Simulation summary

Q: What does vdW-DF2 give for RuCo2Ni2 [C2/m]?
A: The volume is 12.4 Å³/atom.

Q: What does BEEF-vdW give for SrHg2InBi [C2/m] (-1% biaxial strain parallel to (010)) (remark: doubtful)?
A: The DOS within ~0.2 eV of EF is 0.255 states/eV per atom.

Q: What does r²SCAN give for Hf2Zr4CoSn2 [Amm2] (remark: without LO-TO splitting)?
A: The maximum zone-center phonon frequency (no LO-TO splitting) is 214 1/cm.

Task: estimate the r²SCAN result for Pt3O4 (platinum(II,IV) oxide) [Pm-3n].
Answer: volume 12.6 Å³/atom

Q: What does RPA@r2SCAN give for Ti4C3Sb [R-3m]?
A: The formation energy from the elements is -0.81 eV/atom.

Q: What does HSE06 give for AmP (americium phosphide) [Fm-3m]?
A: The calculated band-gap energy is 0.00 eV.

Task: estimate the PBEsol result for MgCdZn2O4 [Pm].
Answer: lowest zone-centre optic mode frequency (negative when imaginary) 67.12 1/cm

Q: What does HISS give for C (carbon) [I4/mmm]?
A: The calculated band-gap energy is 0.00 eV.
Measurements on C (phase not stated) find a band gap of 5.5 eV (indirect).